First-principles data

r²SCAN+D3(BJ) run on monoclinic ZrSe2S6 (space group C2/m, monoclinic) finished: average volume per atom = 22.1 Å^3/atom
SG4 run on trigonal Ge3Si2C (space group P3m1, trigonal), (10-10) plane strained biaxially by -1% finished: average volume per atom = 17.7 Å^3/atom